Simulation summary

Task: estimate the r²SCAN+rVV10+SOC result for Pb₂SnSr₃Ba₃Ge₃ (space group C2).
Answer: density of states N(E) averaged over approximately EF ± 0.4 eV 0.373 states/eV per atom

Task: estimate the HISS result for WTa₁₁ (space group Cmmm).
Answer: density of states N(E) averaged over approximately EF ± 0.4 eV 0.930 states/eV per atom

Q: What does GGA-PBEsol give for a neutral Si monovacancy (next to 1 Ge, 4 Mo, 4 Si and 1 W) in MoWGeSi₃ (space group P4/mmm) (48 atoms/cell)?
A: The density of states N(E) averaged over approximately EF ± 0.4 eV is 0.263 states/eV per atom.

Q: What does SOGGA give for a neutral In vacancy (site 2 of 3) in BaAg6In6 (space group C2/m) (26-atom cell)?
A: The density of states N(E) averaged over approximately EF ± 0.4 eV is 0.392 states/eV per atom.

Q: What does r²SCAN+SOC give for diniobium carbide (Nb₂C) (space group Pnma)?
A: The density of states N(E) averaged over approximately EF ± 0.4 eV is 0.372 states/eV per atom.

Task: estimate the GGA-PBEsol result for Mg3Ga (space group Pmmn) (remark: doubtful).
Answer: density of states N(E) averaged over approximately EF ± 0.4 eV 0.406 states/eV per atom

Q: What does optB88-vdW give for Cd at the Sn position in Heusler SnCo₂Mn (doped with 25% cadmium)?
A: The density of states N(E) averaged over approximately EF ± 0.4 eV is 0.642 states/eV per atom, the spin polarization near EF is 35.69 %, the M_tot per cell is 18.51 Bohr magnetons and the maximum atom-resolved spin moment is 3.134 Bohr magnetons.

Q: What does HSE give for Nb at the Ti position in Al₂VTi (space group P4/mmm) (1/9 substitution)?
A: The density of states N(E) averaged over approximately EF ± 0.4 eV is 0.459 states/eV per atom.

Task: estimate the r²SCAN result for a neutral Sr monovacancy in InPd₂Sr (space group P6₃/mmc) (32 atoms/cell).
Answer: density of states N(E) averaged over approximately EF ± 0.4 eV 0.418 states/eV per atom

Task: estimate the rev-vdW-DF2 result for Hf substituting for W (site 2 of 7) in Ta4NbW11 (space group P-4m2) (4.55% Hf).
Answer: density of states N(E) averaged over approximately EF ± 0.4 eV 0.546 states/eV per atom

Task: estimate the GGA-PBEsol result for a neutral Rh antisite on the Ga site in Ga₂PtRh₃ (space group P2/m) (24 atoms/cell).
Answer: density of states N(E) averaged over approximately EF ± 0.4 eV 0.851 states/eV per atom

Q: What does r²SCAN give for a neutral C interstitial in Cr8Co (space group I4/mmm) (27-atom cell)?
A: The density of states N(E) averaged over approximately EF ± 0.4 eV is 0.798 states/eV per atom, the spin polarization near EF is -1.87 %, the M_tot per cell is 7.327 Bohr magnetons and the maximum atom-resolved spin moment is 1.702 Bohr magnetons.

Q: What does GGA-PBEsol give for L12 Pd₃Fe?
A: The density of states N(E) averaged over approximately EF ± 0.4 eV is 1.046 states/eV per atom, the spin polarization near EF is -51.50 % and the maximum atom-resolved spin moment is 3.298 Bohr magnetons.
In the lab, it shows an ordered moment of 3.1 μB (Cu3Au type, for Fe, atomically ordered, neutron diffraction).

Task: estimate the GGA-PBEsol result for a neutral Co-on-Si antisite (6-fold site) in Hf3Co4Si4 (space group Immm) (33-atom cell).
Answer: density of states N(E) averaged over approximately EF ± 0.4 eV 0.747 states/eV per atom

Task: estimate the r²SCAN+SOC result for Ti substituting for V in Hf2Nb2VC5 (space group R3m) (1 in 4).
Answer: density of states N(E) averaged over approximately EF ± 0.4 eV 0.317 states/eV per atom

Task: estimate the GGA-PBEsol result for Mo at the W position in WHfSi (space group Pnma) (doped with 25% molybdenum).
Answer: density of states N(E) averaged over approximately EF ± 0.4 eV 0.415 states/eV per atom

Q: What does GGA-PBEsol give for silicon carbide (SiC) (space group Imm2)?
A: The density of states N(E) averaged over approximately EF ± 0.4 eV is 0.210 states/eV per atom.

Q: What does GGA-PBEsol give for C at the O position in NbZr₃O (space group Pm3̄m) (1/8 substitution)?
A: The density of states N(E) averaged over approximately EF ± 0.4 eV is 0.802 states/eV per atom.

Task: estimate the HSEsol result for Ru substituting for Pd in TiPdGe (space group P31m) (1 in 9) (remark: doubtful: the average over energy may be far from the value at the Fermi level itself, and can even change the other way).
Answer: density of states N(E) averaged over approximately EF ± 0.4 eV 0.409 states/eV per atom

Q: What does r²SCAN give for a neutral Ni antisite on the Al site (site 3 of 9) in Al₉NiPt₅ (space group P3m1) (45 atoms/cell)?
A: The density of states N(E) averaged over approximately EF ± 0.4 eV is 0.248 states/eV per atom.

Task: estimate the WC result for Ta substituting for Zr in Zr3Zn3N (space group Fd-3m) (1 in 12).
Answer: density of states N(E) averaged over approximately EF ± 0.4 eV 0.649 states/eV per atom

Task: estimate the r²SCAN result for a neutral La vacancy in La2MnZnN (space group P4/mmm) (30-atom cell).
Answer: density of states N(E) averaged over approximately EF ± 0.4 eV 0.591 states/eV per atom, M_tot per cell 0.000 Bohr magnetons and maximum atom-resolved spin moment 3.198 Bohr magnetons

Q: What does optB88-vdW give for I at the Se position (next to 4 In) in In₄MnMgSe₈ (space group R3m) (1/16 substitution) (remark: not the ground state)?
A: The density of states N(E) averaged over approximately EF ± 0.4 eV is 0.152 states/eV per atom, the spin polarization near EF is -0.38 %, the M_tot per cell is 9.438 Bohr magnetons and the maximum atom-resolved spin moment is 4.186 Bohr magnetons.

Q: What does r²SCAN-L give for a neutral Pd monovacancy (next to 4 Cu, 6 Pd and 4 Zn) in Zn₂CuPd₃ (space group P4/mmm) (24 atoms/cell)?
A: The density of states N(E) averaged over approximately EF ± 0.4 eV is 0.299 states/eV per atom.